Relaxed structures from a DFT study of Sc on Al's site in GaAl7N8 (Cm)

They can include metastable forms and reference structures, such as a clean host or a free molecule. Learned potentials proposed many of the starting structures, and made any amorphous part.

A periodic cell (Al27Ga4N32Sc, charge +2), relaxed in HSE06 with forces of up to 0.10 eV/Å left:
64
Lattice="-5.0094 -6.2314 -5.3961 5.0094 -6.2314 5.3961 -5.0098 -6.2314 5.3975" pbc="T T T"
Ga -4.997 -6.232 -5.373
Al -4.927 -7.843 -2.636
Sc -1.991 -6.232 -2.013
Al -7.498 -9.361 -1.839
N -4.381 -9.388 -1.819
Al -2.488 -9.403 -1.805
N -4.14 -6.232 -1.464
N -2.809 -6.232 -0.216
N -6.967 -9.35 -0.069
Al -4.981 -12.464 0.008
Ga -5.043 -9.399 -0.006
N -1.902 -9.319 -0.004
Al 0.007 -9.346 0.022
N -1.902 -3.145 -0.004
Al 0.007 -3.118 0.022
Al -7.511 -10.876 0.829
N -4.325 -10.94 0.9
Al -2.443 -10.912 0.887
Al -2.699 -7.86 0.883
N 0.644 -7.841 0.937
Al -2.699 -4.605 0.883
N 0.644 -4.624 0.937
N 0.621 -10.885 0.972
N -4.565 -7.84 1.002
N 0.621 -1.579 0.971
N -6.809 -14.255 2.54
N -6.809 -10.673 2.54
Al -4.937 -14.155 2.63
Al -4.937 -10.772 2.63
N -1.924 -7.773 2.613
N -1.924 -4.692 2.613
N -1.839 -13.999 2.711
N -1.839 -10.929 2.711
Al -0.019 -7.771 2.694
Al -0.019 -4.694 2.694
Al 0.082 -10.853 2.76
Al -5.046 -7.787 2.786
N -4.55 -12.464 3.528
N -4.376 -15.6 3.639
Al -2.474 -12.464 3.551
N -4.376 -9.327 3.639
Al -2.488 -9.335 3.557
N 0.628 -9.308 3.577
Al 2.522 -9.293 3.591
N -4.378 -6.232 3.592
Al -2.49 -6.232 3.57
N 0.562 -6.232 3.596
Al 2.465 -6.232 3.611
N -1.958 -9.346 5.327
Ga -4.508 -12.464 5.426
N -2.001 -12.464 5.394
Ga -0.034 -9.297 5.39
N -1.889 -6.232 5.391
N 3.086 -6.232 5.391
Al -0.064 -12.464 5.58
Al -2.501 -7.819 6.226
Al -2.434 -14.08 6.337
Al -2.434 -10.847 6.337
N 0.684 -7.756 6.296
Al 2.567 -7.784 6.284
N 0.445 -10.856 6.398
N -1.917 -13.979 8.132
N -1.917 -10.948 8.132
Al -0.037 -10.909 8.183

A periodic cell (Al27Ga4N32Sc, charge -2), relaxed in HSE06:
64
Lattice="-5.0094 -6.2314 -5.3961 5.0094 -6.2314 5.3961 -5.0098 -6.2314 5.3975" pbc="T T T"
Al -4.974 -7.805 -2.721
N -4.37 -9.367 -1.873
Al -2.478 -9.384 -1.826
N -4.494 -6.244 -1.805
Al -2.462 -3.096 -1.787
Sc -2.31 -6.296 -1.697
Ga -10.008 -12.452 0.003
N -6.912 -12.461 0.009
Al -5 -12.466 0.026
N -1.943 -12.461 0.01
N -6.945 -9.32 -0.002
Ga -5.008 -9.337 -0.044
N -1.927 -9.341 0.006
Al -4.942 -6.218 0.027
N -1.906 -3.107 0.024
N -2.172 -6.178 0.323
Al -7.494 -10.878 0.894
N -4.38 -10.9 0.852
Al -2.491 -10.901 0.908
N 0.631 -10.852 0.897
N -4.428 -7.791 0.948
N 0.585 -4.729 0.868
N 0.607 -1.605 0.879
Al -2.533 -7.809 0.99
N 0.685 -7.848 1.008
Al -2.561 -4.597 1.016
N -6.896 -14.195 2.55
Al -4.924 -10.863 2.645
N -6.822 -10.795 2.645
N -1.846 -14.054 2.685
Al 0.06 -10.887 2.692
N -1.809 -10.841 2.663
Al -5.006 -7.779 2.723
Al 0.023 -7.801 2.728
Al 0.006 -4.703 2.656
Al -5.014 -13.958 2.833
N -1.88 -7.809 2.763
N -1.883 -4.635 2.771
N -4.126 -12.355 3.31
N -4.379 -15.594 3.605
Al -2.498 -15.552 3.615
Al -2.335 -12.436 3.552
Al -2.495 -9.367 3.59
N 0.658 -9.351 3.597
N -4.393 -9.323 3.596
N -4.375 -6.218 3.559
Al -2.474 -6.218 3.597
N 0.589 -6.236 3.616
Al 2.487 -6.239 3.614
Ga -5.126 -12.692 5.209
Al -5.018 -15.489 5.381
N -1.854 -12.472 5.404
Al -5.005 -9.406 5.394
N -1.971 -9.395 5.364
Ga -0.027 -9.321 5.422
Al -2.511 -7.831 6.242
Al -2.467 -14.003 6.323
Al -2.533 -10.953 6.282
N 0.606 -7.757 6.335
Al 2.491 -7.779 6.325
N 0.557 -10.88 6.359
N -1.879 -13.995 8.132
N -1.916 -10.955 8.101
Al -0.019 -10.885 8.12

A periodic cell (Al27Ga4N32Sc, charge -4), relaxed in HSE06 with forces of up to 0.11 eV/Å left:
64
Lattice="-5.0094 -6.2314 -5.3961 5.0094 -6.2314 5.3961 -5.0098 -6.2314 5.3975" pbc="T T T"
Ga -5.01 -6.232 -5.382
Al -4.959 -7.806 -2.721
N -4.544 -6.231 -1.861
N -4.372 -9.353 -1.81
Al -2.484 -9.358 -1.801
Al -7.503 -9.333 -1.809
Al -2.485 -3.101 -1.801
Sc -2.211 -6.228 -1.618
N -1.954 -12.461 0.037
Ga -5.043 -9.4 0.012
N -1.957 -9.371 0.029
N -6.965 -9.329 -0.044
Al -0.037 -9.151 -0.012
Al -0.04 -3.312 -0.016
N -1.958 -3.087 0.03
Al -5.03 -12.461 0.057
Al -4.73 -6.23 0.056
N -2.794 -6.228 0.289
Al -7.557 -10.858 0.855
N -4.41 -10.948 0.935
Al -2.528 -10.915 0.943
N 0.578 -10.828 0.863
N 0.578 -1.637 0.864
N -4.516 -7.909 1.019
Al -2.593 -7.849 0.968
N 0.755 -7.833 1.028
Al -2.598 -4.607 0.97
N 0.75 -4.642 1.02
N -6.887 -10.733 2.549
N -6.885 -14.187 2.552
N -1.83 -14.08 2.678
Al 0.051 -10.886 2.676
N -1.829 -10.843 2.678
N -1.865 -7.801 2.722
Al 0.046 -7.783 2.703
N -1.865 -4.658 2.722
Al 0.045 -4.68 2.702
Al -5 -14.007 2.8
Al -5.003 -10.914 2.802
Al -5.026 -7.814 2.764
N -4.076 -12.461 3.302
N -4.37 -15.59 3.624
Al -2.271 -12.461 3.591
Al -2.494 -9.358 3.588
N -4.369 -9.331 3.622
N 0.636 -9.341 3.59
N -4.372 -6.229 3.563
Al -2.475 -6.23 3.569
Al 2.481 -6.23 3.646
N 0.582 -6.231 3.655
Ga -5.105 -12.453 5.112
N -1.776 -12.462 5.433
N -1.959 -9.363 5.354
Ga -0.036 -9.292 5.41
N -1.935 -6.23 5.388
Al -2.42 -13.992 6.326
Al -2.421 -10.935 6.325
Al -2.547 -7.833 6.253
Al 2.481 -7.775 6.339
N 0.599 -7.743 6.331
N 0.491 -10.782 6.417
N -1.888 -13.977 8.176
N -1.89 -10.945 8.175
Al -0.018 -10.877 8.162

A periodic cell (Al27Ga4N32Sc, charge -3, net moment 1 μB), relaxed in HSE06:
64
Lattice="-5.0094 -6.2314 -5.3961 5.0094 -6.2314 5.3961 -5.0098 -6.2314 5.3975" pbc="T T T"
Al -4.965 -7.796 -2.714
N -4.537 -6.232 -1.858
N -4.361 -9.352 -1.835
Al -2.469 -9.359 -1.811
Al -7.502 -9.336 -1.81
Al -2.469 -3.105 -1.811
Sc -2.216 -6.232 -1.609
Al -5.009 -12.463 0.015
N -1.932 -12.463 0.013
Ga -5.039 -9.399 -0.015
N -1.917 -9.351 0.013
N -6.965 -9.339 -0.043
Al 0.004 -9.239 0.005
Al 0.004 -3.224 0.005
N -1.917 -3.112 0.013
Al -4.732 -6.232 0.055
N -2.805 -6.232 0.292
N -4.379 -10.951 0.894
Al -7.52 -10.875 0.869
Al -2.497 -10.91 0.913
N 0.609 -10.847 0.879
N 0.609 -1.616 0.879
N -4.516 -7.923 1.011
Al -2.603 -7.852 0.976
N 0.726 -7.816 0.965
Al -2.602 -4.611 0.976
N 0.727 -4.647 0.965
N -6.838 -14.176 2.572
N -6.838 -10.75 2.572
N -1.842 -14.076 2.667
Al -4.957 -14.017 2.72
Al -4.957 -10.909 2.72
N -1.842 -10.85 2.667
Al 0.044 -10.899 2.682
N -1.864 -7.808 2.719
Al 0.044 -7.786 2.678
N -1.864 -4.656 2.719
Al 0.044 -4.677 2.678
Al -5.031 -7.819 2.753
N -4.125 -12.463 3.348
N -4.379 -15.577 3.623
Al -2.294 -12.463 3.583
Al -2.493 -9.358 3.586
N -4.379 -9.35 3.623
N 0.649 -9.342 3.561
N -4.368 -6.232 3.551
Al -2.469 -6.232 3.564
N 0.589 -6.232 3.616
Al 2.488 -6.231 3.622
Ga -5.052 -12.462 5.205
N -1.785 -12.463 5.418
N -1.955 -9.356 5.353
Ga -0.029 -9.296 5.381
Ga -4.991 -6.232 5.398
N -1.912 -6.232 5.383
Al -2.419 -13.993 6.306
Al -2.419 -10.934 6.306
Al -2.51 -7.82 6.266
Al 2.512 -7.785 6.309
N 0.631 -7.744 6.29
N 0.493 -10.773 6.407
Al -0.021 -10.876 8.149
N -1.896 -13.985 8.152
N -1.896 -10.941 8.152

A periodic cell (Al27Ga4N32Sc), relaxed in DD-RSH-CAM:
64
Lattice="-5.0094 -6.2314 -5.3961 5.0094 -6.2314 5.3961 -5.0098 -6.2314 5.3975" pbc="T T T"
Al -5.039 -7.799 -2.702
Al -2.482 -9.383 -1.81
N -4.382 -9.34 -1.84
N -4.535 -6.23 -1.797
Sc -2.458 -6.23 -1.803
N -6.915 -12.461 0.016
Al -5.005 -12.462 0.005
N -6.96 -9.321 -0.018
Ga -5.01 -9.339 -0.005
N -1.904 -9.34 0.003
Ga 0.022 -6.23 0.037
N -1.904 -3.121 0.003
N -1.912 -6.23 0.157
Al -7.509 -10.873 0.878
N -4.386 -10.931 0.903
Al -2.502 -10.902 0.893
N 0.611 -10.871 0.923
N -4.4 -7.755 0.929
N 0.621 -7.83 0.934
N 0.621 -4.63 0.934
N 0.611 -1.589 0.922
Al -2.502 -7.802 0.952
Al -2.502 -4.658 0.952
N -6.856 -14.149 2.624
N -6.856 -10.773 2.624
Al -4.981 -14.052 2.679
N -1.928 -14.028 2.69
Al -4.981 -10.871 2.679
N -1.928 -10.895 2.69
Al -0.03 -10.893 2.694
Al -5.006 -7.779 2.71
N -1.894 -7.804 2.734
Al 0.003 -7.793 2.71
N -1.894 -4.657 2.734
Al 0.003 -4.667 2.709
N -4.409 -15.59 3.604
Al -2.516 -15.571 3.598
N -4.432 -12.462 3.557
Al -2.499 -12.462 3.593
Al -2.516 -9.352 3.598
N 0.627 -9.352 3.557
N -4.41 -9.333 3.604
Al 2.527 -9.309 3.586
N -4.375 -6.23 3.564
Al -2.481 -6.23 3.606
N 0.588 -6.23 3.598
Al 2.493 -6.23 3.598
Al -5.004 -15.574 5.401
N -1.932 -12.462 5.407
Al -0.028 -12.461 5.414
N -1.951 -9.371 5.378
Ga 0 -9.353 5.391
Al -5.005 -9.349 5.402
Ga -5.006 -6.23 5.397
N 3.06 -6.23 5.394
Al -2.502 -14.016 6.311
Al -2.502 -10.907 6.311
N 0.609 -10.937 6.325
Al -2.499 -7.819 6.274
N 0.623 -7.761 6.299
Al 2.507 -7.79 6.29
N -1.895 -13.989 8.102
N -1.895 -10.934 8.102
Al 0.003 -10.913 8.106

A periodic cell (Al27Ga4N32Sc, charge -1, net moment 1 μB), relaxed in DD-RSH-CAM:
64
Lattice="-5.0094 -6.2314 -5.3961 5.0094 -6.2314 5.3961 -5.0098 -6.2314 5.3975" pbc="T T T"
Ga -5.008 -6.229 -5.39
Al -5.047 -7.785 -2.702
Sc -2.486 -6.229 -1.94
Al -7.521 -9.355 -1.783
Al -2.482 -9.386 -1.806
N -4.389 -9.339 -1.841
N -4.603 -6.228 -1.769
N -6.981 -9.357 0.003
Ga -5.035 -9.35 -0.001
N -1.915 -9.338 0.002
Al -0.006 -9.334 -0.005
Ga -0.011 -6.229 0.021
N -1.915 -3.119 0.002
Al -0.006 -3.123 -0.005
N -1.938 -6.228 0.132
Al -7.54 -10.97 0.941
N -4.374 -10.933 0.897
Al -2.496 -10.896 0.897
N 0.566 -10.851 0.911
N -4.416 -7.76 0.932
Al -2.514 -7.789 0.928
N 0.611 -7.825 0.924
Al -2.514 -4.668 0.928
N 0.611 -4.633 0.924
N 0.565 -1.606 0.911
N -6.799 -14.213 2.638
N -6.799 -10.708 2.638
Al -4.959 -14.061 2.68
N -1.939 -14.034 2.7
Al -4.959 -10.859 2.68
N -1.94 -10.886 2.699
Al -0.037 -10.904 2.694
Al -5.011 -7.779 2.712
N -1.897 -7.807 2.711
Al -0.003 -7.793 2.697
N -1.897 -4.651 2.712
Al -0.003 -4.664 2.697
N -4.396 -15.599 3.607
N -4.421 -12.46 3.552
Al -2.49 -12.46 3.604
N 0.62 -9.35 3.555
N -4.396 -9.321 3.607
Al -2.512 -9.333 3.614
Al 2.527 -9.302 3.59
N -4.375 -6.229 3.562
Al -2.473 -6.229 3.579
N 0.599 -6.229 3.579
Al 2.494 -6.228 3.595
N -1.862 -6.229 5.339
N -1.95 -12.46 5.425
Al -0.043 -12.46 5.424
N -1.972 -9.332 5.4
Ga -0.025 -9.339 5.395
Al 0.017 -6.229 5.382
N 3.055 -6.229 5.394
Al -2.511 -14.033 6.312
Al -2.511 -10.888 6.312
N 0.594 -10.929 6.328
N 0.635 -7.756 6.293
Al 2.513 -7.793 6.293
Al -2.531 -7.718 6.337
N -1.9 -13.981 8.105
N -1.899 -10.939 8.105
Al -0.002 -10.91 8.108

A periodic cell (Al27Ga4N32Sc, charge -2), relaxed in DD-RSH-CAM:
64
Lattice="-5.0094 -6.2314 -5.3961 5.0094 -6.2314 5.3961 -5.0098 -6.2314 5.3975" pbc="T T T"
Al -4.978 -7.806 -2.722
N -4.37 -9.364 -1.872
Al -2.478 -9.385 -1.829
N -4.498 -6.242 -1.806
Al -2.462 -3.096 -1.789
Sc -2.318 -6.299 -1.7
Ga -10.007 -12.45 0.003
N -6.913 -12.461 0.009
Al -4.999 -12.467 0.026
N -1.945 -12.461 0.01
N -6.945 -9.32 -0.004
Ga -5.006 -9.337 -0.04
N -1.93 -9.343 0.006
Al -4.948 -6.219 0.028
N -1.907 -3.109 0.023
N -2.167 -6.179 0.318
Al -7.494 -10.875 0.893
N -4.38 -10.903 0.855
Al -2.493 -10.902 0.908
N 0.631 -10.848 0.898
N -4.427 -7.787 0.949
N 0.589 -4.72 0.874
N 0.607 -1.606 0.881
Al -2.533 -7.806 0.988
N 0.685 -7.848 1.009
Al -2.56 -4.602 1.015
N -6.9 -14.197 2.547
Al -4.922 -10.865 2.647
N -6.822 -10.797 2.645
N -1.848 -14.055 2.685
Al 0.055 -10.885 2.69
N -1.812 -10.841 2.662
Al -5.005 -7.78 2.722
Al 0.025 -7.801 2.728
Al 0.007 -4.7 2.659
Al -5.016 -13.959 2.836
N -1.879 -7.808 2.76
N -1.882 -4.637 2.769
N -4.126 -12.356 3.317
N -4.378 -15.597 3.604
Al -2.498 -15.555 3.614
Al -2.337 -12.436 3.55
Al -2.494 -9.365 3.589
N 0.658 -9.351 3.594
N -4.392 -9.324 3.595
N -4.374 -6.22 3.557
Al -2.474 -6.218 3.597
N 0.59 -6.236 3.616
Al 2.489 -6.239 3.613
Ga -5.117 -12.682 5.217
Al -5.019 -15.485 5.378
N -1.859 -12.471 5.405
Al -5.005 -9.403 5.394
N -1.97 -9.394 5.361
Ga -0.023 -9.322 5.423
Al -2.512 -7.833 6.241
Al -2.468 -14.005 6.324
Al -2.531 -10.949 6.283
N 0.606 -7.755 6.336
Al 2.49 -7.78 6.325
N 0.558 -10.885 6.359
N -1.878 -13.995 8.132
N -1.913 -10.956 8.102
Al -0.016 -10.888 8.118

A periodic cell (Al27Ga4N32Sc, charge -3, net moment 1 μB), relaxed in DD-RSH-CAM:
64
Lattice="-5.0094 -6.2314 -5.3961 5.0094 -6.2314 5.3961 -5.0098 -6.2314 5.3975" pbc="T T T"
Al -4.968 -7.797 -2.716
N -4.538 -6.232 -1.86
N -4.36 -9.352 -1.836
Al -2.468 -9.36 -1.812
Al -7.502 -9.338 -1.811
Al -2.469 -3.103 -1.812
Sc -2.223 -6.232 -1.612
Ga -10 -12.463 0.003
Al -5.008 -12.463 0.017
N -1.934 -12.463 0.014
Ga -5.035 -9.398 -0.012
N -1.922 -9.353 0.014
N -6.964 -9.339 -0.045
Al 0.002 -9.236 0.003
Al 0.002 -3.227 0.003
N -1.922 -3.11 0.014
Al -4.731 -6.232 0.056
N -2.81 -6.232 0.286
N -4.38 -10.953 0.897
Al -7.52 -10.872 0.869
Al -2.5 -10.911 0.914
N 0.609 -10.844 0.88
N 0.609 -1.619 0.88
N -4.515 -7.919 1.013
Al -2.604 -7.848 0.974
N 0.729 -7.819 0.967
Al -2.604 -4.615 0.974
N 0.73 -4.644 0.967
N -6.841 -14.174 2.571
N -6.841 -10.752 2.571
N -1.842 -14.077 2.668
Al -4.958 -14.017 2.723
Al -4.958 -10.91 2.723
Al 0.041 -10.898 2.68
N -1.842 -10.849 2.668
N -1.865 -7.806 2.718
Al 0.045 -7.786 2.678
N -1.865 -4.657 2.718
Al 0.045 -4.677 2.678
Al -5.029 -7.819 2.752
N -4.121 -12.463 3.347
N -4.378 -15.578 3.622
Al -2.294 -12.463 3.58
Al -2.492 -9.357 3.586
N -4.378 -9.348 3.622
N 0.649 -9.343 3.56
N -4.367 -6.232 3.55
Al -2.469 -6.232 3.565
N 0.592 -6.232 3.616
Al 2.491 -6.231 3.623
Ga -5.034 -12.463 5.203
N -1.792 -12.463 5.418
N -1.954 -9.355 5.352
Ga -0.026 -9.297 5.384
N -1.912 -6.232 5.384
Al -2.419 -13.995 6.307
Al -2.418 -10.931 6.307
Al -2.511 -7.823 6.265
Al 2.51 -7.784 6.31
N 0.629 -7.742 6.293
N 0.494 -10.776 6.409
Al -0.02 -10.876 8.148
N -1.894 -13.985 8.153
N -1.893 -10.941 8.153

A periodic cell (Al27Ga4N32Sc, charge +1, net moment 1 μB), relaxed in DD-RSH-CAM:
64
Lattice="-5.0094 -6.2314 -5.3961 5.0094 -6.2314 5.3961 -5.0098 -6.2314 5.3975" pbc="T T T"
Al -5.052 -7.794 -2.699
Al -7.511 -9.344 -1.788
N -4.395 -9.333 -1.829
Sc -2.43 -6.255 -1.813
N -4.494 -6.236 -1.799
Al -2.531 -9.455 -1.745
N -6.919 -12.451 0.019
Al -5.004 -12.452 0.006
N -1.956 -12.449 -0.002
Ga -0.008 -12.444 -0.003
N -6.966 -9.319 -0.005
Ga -5.021 -9.331 0.013
N -1.91 -9.333 0.015
Al 0.004 -9.335 0.013
N -1.907 -3.115 0.003
Al -0.003 -3.117 0.004
N -1.925 -6.224 0.131
Ga 0.019 -6.224 0.051
Al -7.522 -10.866 0.884
N -4.392 -10.926 0.912
Al -2.506 -10.902 0.913
N 0.604 -10.863 0.924
N 0.614 -7.821 0.937
N -4.404 -7.749 0.935
Al -2.508 -4.65 0.947
N 0.618 -4.625 0.936
N 0.599 -1.578 0.924
Al -2.514 -7.793 0.96
N -6.805 -14.275 2.554
N -6.871 -10.793 2.645
Al -4.856 -14.045 2.683
N -1.94 -14.02 2.696
Al -4.985 -10.861 2.684
N -1.921 -10.897 2.702
Al -0.019 -10.891 2.698
Al -5.009 -7.771 2.715
N -1.897 -7.794 2.736
Al 0.001 -7.789 2.714
N -1.897 -4.652 2.728
Al -0.004 -4.666 2.708
N -4.405 -15.588 3.61
N -4.448 -12.456 3.563
Al -2.496 -12.452 3.606
N -4.412 -9.33 3.608
Al -2.518 -9.348 3.589
N 0.623 -9.348 3.56
Al 2.518 -9.305 3.592
N -4.379 -6.222 3.568
Al -2.487 -6.218 3.598
N 0.585 -6.222 3.602
Al 2.486 -6.239 3.601
N -1.929 -12.454 5.41
Al -0.02 -12.459 5.417
N -1.948 -9.366 5.383
Ga 0.007 -9.352 5.388
Al -2.544 -7.805 6.179
Al -2.506 -14.009 6.314
Al -2.507 -10.903 6.309
N 0.608 -10.931 6.325
N 0.627 -7.756 6.295
Al 2.519 -7.784 6.282
N -1.897 -13.989 8.103
N -1.892 -10.92 8.102
Al 0.011 -10.91 8.104

A periodic cell (Al27Ga4N32Sc, charge +2), relaxed in DD-RSH-CAM with forces of up to 0.12 eV/Å left:
64
Lattice="-5.0094 -6.2314 -5.3961 5.0094 -6.2314 5.3961 -5.0098 -6.2314 5.3975" pbc="T T T"
Ga -4.996 -6.232 -5.373
Al -4.931 -7.853 -2.643
Sc -2.002 -6.232 -2.013
Al -7.501 -9.36 -1.836
N -4.38 -9.389 -1.822
Al -2.487 -9.403 -1.808
N -4.143 -6.232 -1.46
N -2.805 -6.232 -0.211
N -6.967 -9.35 -0.068
Al -4.981 -12.464 0.008
Ga -5.042 -9.398 -0.006
N -1.904 -9.319 -0.004
Al 0.006 -9.343 0.021
N -1.904 -3.145 -0.004
Al 0.006 -3.121 0.021
Al -7.51 -10.873 0.83
N -4.327 -10.942 0.902
Al -2.447 -10.913 0.886
Al -2.702 -7.862 0.887
N 0.648 -7.843 0.939
Al -2.702 -4.602 0.887
N 0.648 -4.622 0.939
N 0.622 -10.881 0.969
N -4.563 -7.838 1.005
N 0.622 -1.583 0.969
N -6.808 -14.255 2.54
N -6.808 -10.673 2.54
Al -4.939 -14.153 2.63
Al -4.939 -10.774 2.63
N -1.924 -7.774 2.616
N -1.924 -4.69 2.616
N -1.841 -14.001 2.709
N -1.841 -10.926 2.709
Al -0.018 -7.77 2.693
Al -0.018 -4.695 2.693
Al 0.079 -10.842 2.754
Al -5.046 -7.787 2.785
N -4.549 -12.464 3.527
Al -2.466 -12.464 3.548
N -4.378 -15.599 3.637
N -4.378 -9.328 3.637
Al -2.491 -9.335 3.561
N 0.63 -9.306 3.574
Al 2.523 -9.292 3.588
N -4.378 -6.232 3.589
Al -2.492 -6.232 3.569
N 0.564 -6.232 3.596
Al 2.467 -6.232 3.61
N -1.958 -9.346 5.328
Ga -4.489 -12.464 5.426
N -2.003 -12.464 5.396
Ga -0.032 -9.298 5.39
N -1.891 -6.232 5.391
N 3.084 -6.232 5.391
Al -0.059 -12.464 5.581
Al -2.5 -7.822 6.226
Al -2.433 -14.082 6.339
Al -2.433 -10.845 6.339
N 0.682 -7.754 6.298
Al 2.562 -7.783 6.283
N 0.446 -10.857 6.401
N -1.915 -13.979 8.132
N -1.915 -10.948 8.132
Al -0.037 -10.909 8.182

A periodic cell (Al27Ga4N32Sc, charge -4), relaxed in DD-RSH-CAM with forces of up to 0.12 eV/Å left:
64
Lattice="-5.0094 -6.2314 -5.3961 5.0094 -6.2314 5.3961 -5.0098 -6.2314 5.3975" pbc="T T T"
Ga -5.009 -6.232 -5.381
Al -4.964 -7.806 -2.722
N -4.545 -6.231 -1.862
N -4.372 -9.352 -1.812
Al -2.483 -9.359 -1.801
Al -7.502 -9.335 -1.809
Al -2.485 -3.1 -1.802
Sc -2.218 -6.228 -1.619
N -1.956 -12.461 0.038
Ga -5.041 -9.399 0.014
N -1.962 -9.373 0.03
N -6.965 -9.33 -0.046
Al -0.039 -9.149 -0.014
Al -0.042 -3.314 -0.019
N -1.963 -3.086 0.031
Al -5.029 -12.461 0.057
Al -4.73 -6.23 0.059
N -2.799 -6.228 0.286
Al -7.557 -10.856 0.855
N -4.411 -10.95 0.935
Al -2.53 -10.916 0.944
N 0.579 -10.827 0.866
N 0.579 -1.638 0.866
N -4.515 -7.906 1.02
Al -2.595 -7.846 0.966
N 0.758 -7.836 1.029
Al -2.599 -4.611 0.968
N 0.752 -4.638 1.022
N -6.889 -10.736 2.55
N -6.887 -14.185 2.553
N -1.831 -14.08 2.678
Al 0.046 -10.886 2.675
N -1.831 -10.842 2.679
N -1.865 -7.8 2.721
Al 0.047 -7.784 2.702
N -1.865 -4.66 2.721
Al 0.047 -4.68 2.701
Al -5 -14.007 2.802
Al -5.002 -10.914 2.804
Al -5.024 -7.814 2.763
N -4.074 -12.461 3.302
N -4.368 -15.591 3.622
Al -2.273 -12.461 3.589
Al -2.493 -9.355 3.587
N -4.367 -9.329 3.62
N 0.636 -9.342 3.588
N -4.371 -6.229 3.561
Al -2.475 -6.23 3.569
Al 2.484 -6.23 3.646
N 0.585 -6.231 3.654
Ga -5.086 -12.454 5.114
N -1.783 -12.462 5.433
N -1.958 -9.362 5.353
Ga -0.033 -9.293 5.412
N -1.935 -6.23 5.388
Al -2.42 -13.994 6.328
Al -2.421 -10.932 6.327
Al -2.547 -7.835 6.253
Al 2.479 -7.774 6.34
N 0.598 -7.741 6.332
N 0.492 -10.785 6.418
N -1.885 -13.978 8.177
N -1.887 -10.944 8.177
Al -0.017 -10.877 8.16

A periodic cell (Al27Ga4N32Sc, charge -2, net moment 2 μB), relaxed in DD-RSH-CAM:
64
Lattice="-5.0094 -6.2314 -5.3961 5.0094 -6.2314 5.3961 -5.0098 -6.2314 5.3975" pbc="T T T"
Al -4.963 -7.791 -2.705
N -4.364 -9.351 -1.837
Al -2.472 -9.367 -1.821
N -4.481 -6.232 -1.794
Al -2.472 -3.096 -1.821
Sc -2.23 -6.232 -1.684
Al -5.004 -12.463 0.026
N -1.947 -12.463 0.003
Ga -5.014 -9.353 -0.005
N -6.958 -9.304 -0.03
N -1.922 -9.347 0.01
Al -4.967 -6.232 0.013
N -1.922 -3.116 0.01
N -2.067 -6.232 0.363
Al -7.52 -10.863 0.854
N -4.386 -10.928 0.906
Al -2.501 -10.907 0.909
N 0.606 -10.851 0.886
N -4.427 -7.787 0.95
N 0.642 -7.801 0.946
N 0.642 -4.663 0.946
N 0.606 -1.612 0.886
Al -2.533 -7.833 1
Al -2.533 -4.63 1
N -6.863 -14.193 2.551
N -6.863 -10.733 2.551
Al -4.993 -14.034 2.728
N -1.848 -14.049 2.673
Al -4.993 -10.892 2.728
N -1.848 -10.877 2.673
Al 0.046 -10.903 2.691
Al -5.011 -7.791 2.718
Al 0.015 -7.789 2.7
Al 0.015 -4.674 2.7
N -1.879 -7.826 2.768
N -1.879 -4.637 2.768
N -4.217 -12.463 3.396
N -4.385 -15.599 3.598
Al -2.496 -15.55 3.597
Al -2.382 -12.463 3.564
Al -2.497 -9.376 3.597
N -4.385 -9.328 3.598
N 0.645 -9.344 3.559
N -4.371 -6.232 3.555
Al -2.471 -6.232 3.591
N 0.589 -6.232 3.614
Al 2.489 -6.232 3.609
Ga -5.094 -12.463 5.29
Al -5.019 -15.505 5.382
N -1.877 -12.463 5.406
Al -5.019 -9.422 5.382
N -1.949 -9.391 5.367
Ga -0.004 -9.342 5.391
Ga -5.001 -6.232 5.395
N -1.908 -6.232 5.397
Al -2.511 -7.831 6.25
Al -2.495 -13.999 6.309
Al -2.495 -10.927 6.309
N 0.583 -10.908 6.346
N 0.624 -7.767 6.302
Al 2.508 -7.788 6.305
N -1.892 -13.981 8.117
N -1.892 -10.945 8.117
Al -0.002 -10.904 8.114
